Relaxed structures from a DFT study of SiHCl2 adsorbed on Si-terminated IrSi(011) (axes b < a < c) precovered with 8.9 Cl per nm²

They can include metastable forms and reference structures, such as a clean host or a free molecule. Learned potentials proposed many of the starting structures, and made any amorphous part.

A slab (Cl16HIr48Si49), relaxed in rev-vdW-DF2 with the first 48 atoms held:
114
Lattice="13.176 0 0 -5.5698 11.9409 0 0 0 25" pbc="T T F"
Si 6.923 2.416 6
Si -0.296 2.818 6
Si 2.237 5.401 6
Si 8.194 5.803 6
Si -2.449 8.386 6
Si 3.507 8.788 6
Si 6.04 11.371 6
Si -1.179 11.774 6
Ir 0.398 0.6 6.788
Ir 4.62 2.107 6.788
Ir 8.888 3.585 6.788
Ir -0.066 5.092 6.788
Ir 4.201 6.571 6.788
Ir 8.423 8.078 6.788
Ir -0.485 9.556 6.788
Ir 3.737 11.063 6.788
Ir 6.696 0.194 7.05
Ir 10.963 1.672 7.05
Ir 2.009 3.179 7.05
Ir 6.277 4.657 7.05
Ir -2.677 6.164 7.05
Ir 1.59 7.643 7.05
Ir 5.812 9.15 7.05
Ir -3.096 10.628 7.05
Si 2.703 0.961 7.837
Si 8.66 1.364 7.837
Si 11.193 3.947 7.837
Si 3.973 4.349 7.837
Si 6.506 6.932 7.837
Si -0.713 7.334 7.837
Si 1.82 9.917 7.837
Si 7.777 10.319 7.837
Si 12.434 0.724 8.916
Si 5.215 1.126 8.916
Si 7.747 3.709 8.916
Si 0.528 4.111 8.916
Si 3.061 6.694 8.916
Si 9.018 7.096 8.916
Si -1.625 9.68 8.916
Si 4.331 10.082 8.916
Ir 10.131 0.415 9.704
Ir 1.222 1.894 9.704
Ir 5.444 3.401 9.704
Ir 9.712 4.879 9.704
Ir 0.758 6.386 9.704
Ir 5.025 7.864 9.704
Ir -3.929 9.371 9.704
Ir 0.339 10.849 9.704
Ir -1.379 2.996 9.936
Ir -2.261 11.929 9.947
Ir 7.537 1.525 9.995
Ir 2.847 4.495 9.986
Ir 7.117 5.974 9.96
Ir -1.829 7.485 10.017
Ir 2.433 8.961 9.959
Ir 6.649 10.47 9.986
Si -4.527 11.615 10.743
Si 3.518 2.277 10.758
Si 9.541 2.668 10.754
Si 4.842 5.647 10.767
Si 7.31 8.259 10.787
Si 0.169 8.633 10.766
Si 2.618 11.249 10.779
Si -1.153 5.249 10.871
Si 0.146 2.189 11.815
Si 6.08 2.542 11.83
Si 8.658 5.126 11.826
Si 1.377 5.504 11.843
Si 3.951 8.089 11.83
Si -3.289 8.504 11.839
Si -0.744 11.087 11.828
Si 5.188 11.487 11.824
Ir 6.746 0.322 12.626
Ir 11.04 1.84 12.559
Ir 6.371 4.818 12.601
Ir 1.658 7.786 12.594
Ir 5.875 9.28 12.621
Ir -3.023 10.79 12.639
Ir 2.104 3.351 12.736
Ir -2.594 6.284 12.685
Ir 8.398 2.851 12.799
Ir 3.73 5.859 12.83
Ir -0.984 8.838 12.803
Ir 7.498 11.824 12.769
Ir 4.167 1.438 12.865
Ir 7.976 7.395 12.865
Ir 3.281 10.38 12.855
Ir -0.483 4.375 13.064
Si 1.884 1.029 13.505
Si 8.963 0.689 13.708
Si 4.372 3.691 13.697
Si 10.369 3.969 13.7
Si 5.729 6.964 13.686
Si 8.106 9.665 13.686
Si 1.038 9.94 13.671
Si -0.385 6.697 13.758
Cl 5.546 0.688 14.749
Cl 11.778 0.802 14.685
H -0.489 3.567 14.681
Cl 7.239 3.869 14.701
Cl 2.472 6.819 14.722
Cl 4.652 9.617 14.743
Cl -2.164 9.861 14.741
Si 1.146 3.567 14.825
Cl 9.349 6.695 14.777
Cl 1.582 1.392 15.684
Cl 1.124 9.844 15.738
Cl 8.816 0.73 15.773
Cl 4.353 3.671 15.779
Cl 10.348 3.846 15.783
Cl -0.604 6.897 15.809
Cl 5.812 6.852 15.755
Cl 7.99 9.777 15.757
Cl 1.284 4.384 16.692

A slab (Cl16HIr48Si49), relaxed in rev-vdW-DF2 with the first 48 atoms held:
114
Lattice="13.176 0 0 -5.5698 11.9409 0 0 0 25" pbc="T T F"
Si 6.923 2.416 6
Si -0.296 2.818 6
Si 2.237 5.401 6
Si 8.194 5.803 6
Si -2.449 8.386 6
Si 3.507 8.788 6
Si 6.04 11.371 6
Si -1.179 11.774 6
Ir 0.398 0.6 6.788
Ir 4.62 2.107 6.788
Ir 8.888 3.585 6.788
Ir -0.066 5.092 6.788
Ir 4.201 6.571 6.788
Ir 8.423 8.078 6.788
Ir -0.485 9.556 6.788
Ir 3.737 11.063 6.788
Ir 6.696 0.194 7.05
Ir 10.963 1.672 7.05
Ir 2.009 3.179 7.05
Ir 6.277 4.657 7.05
Ir -2.677 6.164 7.05
Ir 1.59 7.643 7.05
Ir 5.812 9.15 7.05
Ir -3.096 10.628 7.05
Si 2.703 0.961 7.837
Si 8.66 1.364 7.837
Si 11.193 3.947 7.837
Si 3.973 4.349 7.837
Si 6.506 6.932 7.837
Si -0.713 7.334 7.837
Si 1.82 9.917 7.837
Si 7.777 10.319 7.837
Si 12.434 0.724 8.916
Si 5.215 1.126 8.916
Si 7.747 3.709 8.916
Si 0.528 4.111 8.916
Si 3.061 6.694 8.916
Si 9.018 7.096 8.916
Si -1.625 9.68 8.916
Si 4.331 10.082 8.916
Ir 10.131 0.415 9.704
Ir 1.222 1.894 9.704
Ir 5.444 3.401 9.704
Ir 9.712 4.879 9.704
Ir 0.758 6.386 9.704
Ir 5.025 7.864 9.704
Ir -3.929 9.371 9.704
Ir 0.339 10.849 9.704
Ir 7.532 1.522 9.991
Ir -1.361 3.017 10.029
Ir 2.85 4.5 10.004
Ir 7.128 5.979 9.988
Ir -1.84 7.498 9.972
Ir 2.437 8.959 9.97
Ir 6.646 10.482 10.006
Ir -2.249 11.934 9.955
Si 3.502 2.28 10.738
Si -1.191 5.31 10.738
Si 4.849 5.637 10.746
Si 7.295 8.274 10.749
Si 0.161 8.627 10.74
Si -4.515 11.614 10.733
Si 9.543 2.638 10.764
Si 2.61 11.252 10.754
Si 0.107 2.032 11.842
Si 6.038 2.485 11.827
Si 8.613 5.027 11.828
Si 1.344 5.405 11.848
Si 3.916 8.015 11.821
Si -3.318 8.444 11.82
Si -0.759 11.025 11.82
Si 5.15 11.436 11.835
Ir 6.734 0.271 12.604
Ir 6.309 4.751 12.583
Ir -2.611 6.222 12.572
Ir 1.612 7.703 12.594
Ir 5.838 9.194 12.619
Ir -3.052 10.716 12.556
Ir 10.995 1.742 12.659
Ir 1.995 3.169 12.736
Ir 7.455 11.707 12.75
Ir 4.135 1.353 12.795
Ir 8.349 2.804 12.776
Ir -0.576 4.24 12.826
Ir 3.631 5.756 12.757
Ir 7.948 7.284 12.77
Ir -1.002 8.784 12.769
Ir 3.239 10.272 12.788
Si -0.416 6.583 13.641
Si 5.698 6.894 13.624
Si 0.998 9.884 13.644
Si 8.959 0.613 13.662
Si 1.872 0.912 13.666
Si 4.243 3.602 13.691
Si 10.355 3.885 13.696
Si 8.079 9.555 13.652
Cl 5.513 0.622 14.707
Cl 11.899 0.739 14.699
Cl 7.123 3.764 14.686
Si 0.923 3.949 14.709
Cl 9.329 6.619 14.683
Cl 2.666 7.03 14.674
Cl -2.213 9.736 14.672
Cl 4.669 9.662 14.718
H 1.635 5.093 15.278
Cl 8.846 0.642 15.726
Cl 2.062 0.651 15.707
Cl -0.556 6.702 15.712
Cl 5.771 6.788 15.69
Cl 7.96 9.573 15.716
Cl 1.077 9.786 15.711
Cl 4.161 3.626 15.769
Cl 10.26 3.837 15.757
Cl 0.211 3.11 16.44

A slab (Cl16HIr48Si49), relaxed in rev-vdW-DF2 with the first 48 atoms held:
114
Lattice="13.176 0 0 -5.5698 11.9409 0 0 0 25" pbc="T T F"
Si 6.923 2.416 6
Si -0.296 2.818 6
Si 2.237 5.401 6
Si 8.194 5.803 6
Si -2.449 8.386 6
Si 3.507 8.788 6
Si 6.04 11.371 6
Si -1.179 11.774 6
Ir 0.398 0.6 6.788
Ir 4.62 2.107 6.788
Ir 8.888 3.585 6.788
Ir -0.066 5.092 6.788
Ir 4.201 6.571 6.788
Ir 8.423 8.078 6.788
Ir -0.485 9.556 6.788
Ir 3.737 11.063 6.788
Ir 6.696 0.194 7.05
Ir 10.963 1.672 7.05
Ir 2.009 3.179 7.05
Ir 6.277 4.657 7.05
Ir -2.677 6.164 7.05
Ir 1.59 7.643 7.05
Ir 5.812 9.15 7.05
Ir -3.096 10.628 7.05
Si 2.703 0.961 7.837
Si 8.66 1.364 7.837
Si 11.193 3.947 7.837
Si 3.973 4.349 7.837
Si 6.506 6.932 7.837
Si -0.713 7.334 7.837
Si 1.82 9.917 7.837
Si 7.777 10.319 7.837
Si 12.434 0.724 8.916
Si 5.215 1.126 8.916
Si 7.747 3.709 8.916
Si 0.528 4.111 8.916
Si 3.061 6.694 8.916
Si 9.018 7.096 8.916
Si -1.625 9.68 8.916
Si 4.331 10.082 8.916
Ir 10.131 0.415 9.704
Ir 1.222 1.894 9.704
Ir 5.444 3.401 9.704
Ir 9.712 4.879 9.704
Ir 0.758 6.386 9.704
Ir 5.025 7.864 9.704
Ir -3.929 9.371 9.704
Ir 0.339 10.849 9.704
Ir 3.331 0.008 9.957
Ir 7.523 1.5 9.962
Ir -1.377 2.988 9.996
Ir 2.844 4.497 9.963
Ir 7.123 5.979 9.979
Ir -1.843 7.488 9.982
Ir 2.432 8.95 9.956
Ir 6.671 10.495 10.035
Si 9.517 2.642 10.747
Si -4.492 11.619 10.725
Si 3.513 2.294 10.752
Si -1.188 5.281 10.762
Si 4.84 5.638 10.757
Si 7.281 8.272 10.781
Si 0.164 8.623 10.752
Si 2.631 11.235 10.772
Si 0.086 2.041 11.84
Si 6.085 2.483 11.816
Si 8.632 5.06 11.828
Si 1.371 5.456 11.82
Si 3.941 8.05 11.819
Si -3.319 8.454 11.822
Si -0.738 11.033 11.825
Si 5.175 11.457 11.85
Ir -3.047 10.727 12.544
Ir 6.761 0.289 12.597
Ir 2.055 3.244 12.562
Ir 6.34 4.741 12.574
Ir -2.623 6.259 12.604
Ir 1.64 7.72 12.569
Ir 5.841 9.24 12.657
Ir 4.156 1.355 12.796
Ir 11.002 1.72 12.772
Ir 8.42 2.838 12.81
Ir -0.562 4.297 12.812
Ir 3.713 5.807 12.81
Ir 7.937 7.327 12.823
Ir -0.979 8.796 12.797
Ir 3.246 10.312 12.849
Ir 7.492 11.758 12.829
Si 8.988 0.635 13.726
Si 1.915 0.914 13.657
Si 4.274 3.615 13.665
Si 10.392 3.928 13.717
Si -0.408 6.595 13.671
Si 5.704 6.88 13.69
Si 8.048 9.578 13.726
Si 1.018 9.881 13.681
Cl 5.54 0.626 14.709
Si 11.804 0.634 14.724
Cl 0.858 3.589 14.68
Cl 7.139 3.769 14.691
Cl 2.434 6.71 14.695
Cl 9.332 6.656 14.711
Cl 4.493 9.365 14.727
Cl -2.229 9.746 14.673
H 5.559 11.356 15.207
Cl 2.199 0.792 15.703
Cl 4.137 3.654 15.728
Cl -0.544 6.616 15.735
Cl 1.069 9.759 15.746
Cl 8.76 0.709 15.797
Cl 10.339 3.953 15.779
Cl 5.83 6.737 15.754
Cl 7.973 9.591 15.8
Cl 12.331 1.485 16.51

A slab (Cl14Ir48Si48), relaxed in rev-vdW-DF2 with the first 48 atoms held:
110
Lattice="13.176 0 0 -5.5698 11.9409 0 0 0 25" pbc="T T F"
Si 6.923 2.416 6
Si -0.296 2.818 6
Si 2.237 5.401 6
Si 8.194 5.803 6
Si -2.449 8.386 6
Si 3.507 8.788 6
Si 6.04 11.371 6
Si -1.179 11.774 6
Ir 0.398 0.6 6.788
Ir 4.62 2.107 6.788
Ir 8.888 3.585 6.788
Ir -0.066 5.092 6.788
Ir 4.201 6.571 6.788
Ir 8.423 8.078 6.788
Ir -0.485 9.556 6.788
Ir 3.737 11.063 6.788
Ir 6.696 0.194 7.05
Ir 10.963 1.672 7.05
Ir 2.009 3.179 7.05
Ir 6.277 4.657 7.05
Ir -2.677 6.164 7.05
Ir 1.59 7.643 7.05
Ir 5.812 9.15 7.05
Ir -3.096 10.628 7.05
Si 2.703 0.961 7.837
Si 8.66 1.364 7.837
Si 11.193 3.947 7.837
Si 3.973 4.349 7.837
Si 6.506 6.932 7.837
Si -0.713 7.334 7.837
Si 1.82 9.917 7.837
Si 7.777 10.319 7.837
Si 12.434 0.724 8.916
Si 5.215 1.126 8.916
Si 7.747 3.709 8.916
Si 0.528 4.111 8.916
Si 3.061 6.694 8.916
Si 9.018 7.096 8.916
Si -1.625 9.68 8.916
Si 4.331 10.082 8.916
Ir 10.131 0.415 9.704
Ir 1.222 1.894 9.704
Ir 5.444 3.401 9.704
Ir 9.712 4.879 9.704
Ir 0.758 6.386 9.704
Ir 5.025 7.864 9.704
Ir -3.929 9.371 9.704
Ir 0.339 10.849 9.704
Ir 2.843 4.492 9.897
Ir -2.267 11.93 9.949
Ir 7.537 1.513 9.961
Ir -1.384 2.99 9.959
Ir 7.106 5.969 9.952
Ir -1.834 7.497 9.973
Ir 2.427 8.959 9.952
Ir 6.643 10.454 9.952
Si 3.539 2.268 10.778
Si 9.519 2.663 10.809
Si -1.188 5.292 10.78
Si 4.815 5.646 10.797
Si 7.319 8.258 10.806
Si 0.158 8.636 10.806
Si 2.632 11.249 10.803
Si -4.548 11.607 10.794
Si 0.154 2.235 11.836
Si 6.132 2.585 11.834
Si 8.652 5.18 11.825
Si 3.994 8.163 11.83
Si -3.232 8.581 11.838
Si -0.709 11.134 11.834
Si 5.267 11.544 11.834
Si 1.456 5.564 11.864
Ir 2.182 3.366 12.519
Ir 6.799 0.373 12.624
Ir 6.394 4.856 12.616
Ir -2.575 6.357 12.628
Ir 1.72 7.839 12.62
Ir 5.926 9.351 12.639
Ir 11.079 1.867 12.652
Ir -2.962 10.833 12.68
Ir -0.476 4.433 12.799
Ir 8.459 2.949 12.886
Ir 3.799 5.944 12.902
Ir 8.013 7.476 12.913
Ir -0.89 8.902 12.896
Ir 3.322 10.445 12.898
Ir 7.597 11.902 12.901
Ir 4.235 1.53 12.975
Si 1.933 1.173 13.409
Si 9.037 0.759 13.735
Si 10.456 4.039 13.691
Si -0.325 6.67 13.7
Si 5.795 7.016 13.746
Si 1.104 9.984 13.739
Si 4.26 3.777 13.79
Si 8.15 9.719 13.76
Cl 5.604 0.732 14.78
Cl 11.952 0.979 14.795
Cl 7.15 3.875 14.763
Cl 9.404 6.694 14.763
Cl 2.534 6.891 14.76
Cl 4.72 9.696 14.767
Cl -2.138 9.865 14.793
Cl 10.627 3.919 15.75
Cl 8.907 0.783 15.8
Cl -0.437 6.64 15.767
Cl 5.867 6.899 15.812
Cl 8.029 9.794 15.828
Cl 1.175 9.876 15.805
Cl 4.049 3.762 15.852
